Tl substituting for Al (site 2 of 2) in Sc12InAl3 (P4/mmm) (1 in 6) was studied in HISS, where its density of states within about 0.4 eV of the Fermi level equals 1.075 states/eV per atom. CaTaN2 (R-3m) was studied in r2SCAN, where its density of states within about 0.4 eV of the Fermi level equals 0.313 states/eV per atom. YScPd2 intermetallic (#71) was studied in HSE12s, where its density of states within about 0.4 eV of the Fermi level equals 0.530 states/eV per atom. ZrTaSnTe6 (zirconium tantalum tin telluride) (#1) was studied in HISS, where its density of states within about 0.4 eV of the Fermi level equals 0.289 states/eV per atom. Within PBEsol, indium on the germanium site in Fe3Co4Ge2 (iron cobalt germanide) (#164) (on 1 of 8 sublattice sites) is found to have a density of states within about 0.4 eV of the Fermi level of 0.799 states/eV per atom, a spin polarisation near the Fermi level of -45.41 %, a net spin moment of the cell of 50.11 μB and a largest spin moment on one atom of 2.797 μB. S2 Te4 Zr3 (#156) was studied in r²SCAN+D3(BJ)-ATM, where its density of states within about 0.4 eV of the Fermi level equals 0.227 states/eV per atom. Within r2SCAN, Ti6TaMoCu4 intermetallic (#139) is found to have a density of states within about 0.4 eV of the Fermi level of 1.214 states/eV per atom and a highest zone-centre vibration of the computed cell of 269.5 cm⁻¹. A neutral Nb-on-Ta antisite in TaNb5C3 (R3) (36-atom cell) was studied in PBEsol (remark: doubtful: the average over energy may be far from the value at the Fermi level itself, and can even change the other way), where its density of states within about 0.4 eV of the Fermi level equals 0.487 states/eV per atom. Within PBEsol, a neutral nickel vacancy defect in IrCo2Ni intermetallic (#119) (supercell of 32 atoms) is found to have a density of states within about 0.4 eV of the Fermi level of 1.532 states/eV per atom, a spin polarisation near the Fermi level of -17.71 %, a net spin moment of the cell of 29.86 μB and a largest spin moment on one atom of 1.796 μB. Gallium on the silicon site (site 4 of 7) in C7 Ge1 Si7 Sn1 (#156) (on 1 of 21 sublattice sites) was studied in HSE06, where its density of states within about 0.4 eV of the Fermi level equals 0.053 states/eV per atom. Within LDA, titanium on the zirconium site in MgZrAu6 intermetallic (#12) (on 1 of 4 sublattice sites) is found to have a density of states within about 0.4 eV of the Fermi level of 0.396 states/eV per atom. Within r2SCAN, neutral gallium on the gold site in SrAu2ZnGa intermetallic (#119) (supercell of 25 atoms) is found to have a density of states within about 0.4 eV of the Fermi level of 0.428 states/eV per atom. Within r2SCAN, a neutral indium vacancy defect (14-fold site) in Rh5AuIn4 intermetallic (#123) (supercell of 40 atoms) is found to have a density of states within about 0.4 eV of the Fermi level of 0.582 states/eV per atom. MnRhCoGe (manganese rhodium cobalt germanide) (#216) was studied in PBEsol, where its density of states within about 0.4 eV of the Fermi level equals 0.395 states/eV per atom, its spin polarisation near the Fermi level equals 42.00 % and its largest spin moment on one atom equals 3.342 μB. Within PBEsol, neutral silicon on the carbon site in C1 Ge10 Si5 (#6) (supercell of 64 atoms) is found to have a density of states within about 0.4 eV of the Fermi level of 0.096 states/eV per atom. A neutral copper vacancy defect (next to 6 Cu and 6 Si) in Cu3Si2 (copper silicide) (#166) (supercell of 35 atoms) was studied in r²SCAN+D4, where its density of states within about 0.4 eV of the Fermi level equals 0.286 states/eV per atom. Silicon on the gallium site (5-fold site) in SrPtGa3 intermetallic (#15) (on 1 of 18 sublattice sites) was studied in LDA, where its density of states within about 0.4 eV of the Fermi level equals 0.340 states/eV per atom. Zr6IrSn2 intermetallic (#189) was studied in PBEsol, where its density of states within about 0.4 eV of the Fermi level equals 0.991 states/eV per atom. As2 Pd7 Te2 Zn1 (#139) was studied in vdW-DF-C09, where its density of states within about 0.4 eV of the Fermi level equals 0.407 states/eV per atom. Hg1 Li1 Pd8 Sb6 Sr4 (#121) was studied in PBEsol, where its density of states within about 0.4 eV of the Fermi level equals 0.432 states/eV per atom and its energy of mixing from Sr2LiPd4Sb3 and Sr2HgPd4Sb3 in the P-4m2 structure equals -2.690 meV/atom. Bromine on the oxygen site (site 1 of 3) in Ba2YFe3O8 (barium yttrium iron oxide) (#123) (with 12.5% bromine) was studied in optB86b-vdW (remark: not the ground state), where its density of states within about 0.4 eV of the Fermi level equals 0.441 states/eV per atom, its spin polarisation near the Fermi level equals -69.08 %, its net spin moment of the cell equals 12.91 μB and its largest spin moment on one atom equals 3.612 μB. Li3 Na3 Ni1 O6 Zn2 (#157) was studied in r2SCAN, where its density of states within about 0.4 eV of the Fermi level equals 0.185 states/eV per atom, its spin polarisation near the Fermi level equals -99.99 %, its largest spin moment on one atom equals 1.555 μB and its energy of mixing from NaLiZnO2 and NaLiNiO2 in the P3m1 structure equals 27.12 meV/atom. CoAl4 intermetallic (#139) was studied in HSEsol, where its density of states within about 0.4 eV of the Fermi level equals 0.294 states/eV per atom. ScTiRu6B (scandium titanium ruthenium boride) (#216) was studied in PBEsol, where its density of states within about 0.4 eV of the Fermi level equals 1.192 states/eV per atom and its energy of mixing from Sc2Ru6B and Ti2Ru6B in the Fm-3m structure equals 8.291 meV/atom.